Calculated properties

FrCdI2Cl in P4/mmm; optPBE-vdW (remark: doubtful: the cell and its end members may not have kept one structure); energy of mixing from FrCdCl3 and FrCdI3 in the Pm-3m structure 21.65 meV/atom
Zn5S2Se2Te in R3m; PET-MAD-S 1.6 (machine-learned potential); formation energy -0.83 eV/atom
intermetallic V2Ni in Fmmm; DFT-HSE06; lowest optical phonon at the zone centre (negative if imaginary) 127.7 cm⁻¹
La2NiGa3 in Pmm2; DFT-PBEsol; longitudinal speed of sound in a polycrystal 4.081 km/s; transverse speed of sound in a polycrystal 2.128 km/s; elastic Debye temperature 254.5 K